Calculated properties

type-II clathrate NaSi17 | DFT-r2SCAN | plasma frequency ωp 1.45 eV | root mean square (RMS) electron velocity on the Fermi surface 3.59 ×10⁵ m/s | electrical resistivity times electron MFP 88.5 ×10⁻¹⁶ Ω m²